Calculated properties

## CoCr₂SSe₃ [#1], neutral V_Se (site 2 of 3), 28 atoms per supercell, pure elements as reference
DFT (PBEsol) results
remark: doubtful
E_f: 2.21 eV

## InGa₆Sb₇ [#1], neutral V_Sb (site 4 of 4), 28 atoms per supercell, pure elements as reference
DFT (PBEsol) results
E_f: 2.40 eV

## TlAlI4 [P21/c], neutral I vacancy (site 1 of 4), 24-atom cell, from the pure elements
hybrid DFT (HSE06) results
E_f: 2.73 eV

## VCo₂Ga₃ [#123], neutral vanadium on the Co site, 24 atoms per supercell, pure elements as reference
DFT (PBEsol) results
E_f: 1.12 eV